compound & symmetry & system & functional & remark & workfunction [eV] \\
\hline
Mg3Ru & I4/mmm & (100) surface, 10.2 Å film & r²SCAN & doubtful: the cell's symmetry or starting geometry may have kept it from a lower structure & 3.8 \\
Au1 Pt1 Ti1 & - & (001) slab, about 8 Å thick (on the ordered crystal's own axes), with Ag for the outermost Au & BEEF-vdW & - & 4.5 \\
Cu2 Sn4 Sr3 & #12 & (0 0 1) surface, 9.1 Å film & BEEF-vdW & - & 3.1 \\
PdNi & P3m1 & (11-20) surface, 5.3 Å film & r²SCAN & - & 4.7 \\
Ge1 La1 Pt2 & #62 & (1 1 0) surface, 7.7 Å film & HSE06 & - & 3.6 \\
Ca1 Y3 & #187 & (11-20) surface, 3.6 Å film & HISS & doubtful: the cells may differ in a second way, such as a distortion that only some of them made, so their differences needn't come from the stated change & 2.7 \\
Al1 In2 P1 Sb2 & #119 & (1 0 0) surface, 6.6 Å film & PBEsol & doubtful & 4.7 \\
Pd1 Ta4 & #69 & (0 0 1) surface, 11.1 Å film & HSE06 & - & 5.1 \\
PtNb2Te6 & C2/m & sheet, 2 layers & rVV10 & - & 4.8 \\
V (vanadium metal) & - & (0001) slab, about 11 Å thick, with Nb for the outermost V & BEEF-vdW & - & 3.6 \\
Co6 Ge6 Ta1 & #191 & (10-11) surface, 3.7 Å film & r²SCAN & - & 4.8 \\
C2 In1 Nb4 Se1 & #187 & (11-20) surface, 6.5 Å film & PBEsol & - & 3.9 \\
Al3 Nb1 Ni2 & #123 & (1 1 0) surface, 4.0 Å film & HSE06 & - & 4.4 \\
ZrCl (zirconium(I) chloride) & - & neutral V$_{\mathrm{Zr}}$ center in a sheet, 36-atom cell & PBEsol & doubtful & 4.5 \\
Rh2 V3 & #139 & (1 1 0) surface, 8.3 Å film & r²SCAN & - & 4.7 \\
Mo6 Nb5 Ti1 & #71 & (0 0 1) surface, 13.5 Å film & HSE06 & - & 4.7 \\
Au1 Li2 Sn2 & #141 & (0 0 1) surface, 19.6 Å film & PBEsol & - & 3.8 \\
Fe2 Pd8 Sb1 & #12 & (0 0 1) surface, 11.8 Å film & PBEsol & - & 4.6 \\
Ag4 Pt5 & #139 & (1 1 0) surface, 12.0 Å film & SG4 & - & 4.9 \\
B3 W4 & - & (010) slab, about 8 Å thick, with Mo for the outermost W & PBEsol & - & 4.5 \\
Cu2 Ga1 La2 & #71 & (1 0 0) surface, 6.4 Å film & r²SCAN & - & 3.1 \\
Hf1 Nb1 S8 Sn2 & #6 & freestanding sheet, 2 layers & LDA & doubtful & 6.0 \\
Ni4 Sn6 Y1 & #121 & (0 0 1) surface, 9.3 Å film & r²SCAN+SOC & - & 4.6 \\
C4 Nb1 Ta2 V1 & #160 & (11-20) surface, 4.6 Å film & HISS & - & 4.1 \\
YNiAu & P21/c & (001) surface, 3.4 Å film & r²SCAN+rVV10 & - & 3.5 \\
Cs2 Ni3 Te4 & #69 & (1 1 0) surface, 5.7 Å film & TM & - & 2.8 \\
Ag5 Se4 Sr1 & #71 & (1 0 0) surface, 4.2 Å film & PBEsol & - & 4.8 \\
Cu1 Pd3 & #194 & (0001) surface, 6.7 Å film & BEEF-vdW & - & 5.4 \\
Ag5 La4 Pd2 & #10 & (1 0 0) surface, 14.8 Å film & HSE06 & - & 3.5 \\
Cu1 Ga1 Mn1 & - & (11-20) slab, about 8 Å thick, with Li for the outermost Cu & r²SCAN & - & 3.9 \\
Ag2 Cl6 Rh1 & #148 & freestanding sheet, 1 layer & r²SCAN+D3(BJ) & - & 7.0 \\
Co1 In2 Sc3 & #123 & (1 1 0) surface, 9.0 Å film & HSE06 & doubtful & 3.9 \\